First-principles data

We ran r2SCAN on the BaMgH3Cl (102) surface (space group Pnma) and found that its E_surf is 0.3 J/m2.

When the Pd8Au7In3 (001) surface (space group Cmmm) is calculated with r2SCAN+rVV10, the E_surf is 1.6 J/m2.

When the Cu2MgSiTe4 (001) surface (space group I-42m) is calculated with r2SCAN+rVV10 (remark: may be polar), the E_surf is 1.0 J/m2.

We ran r2SCAN on the Cu5SiAsS7 (101) surface (space group P2_1) and found that its E_surf is 0.3 J/m2.